1. tetragonal KRh2As2 (I4/mmm): r2SCAN heat of formation -0.71 eV per atom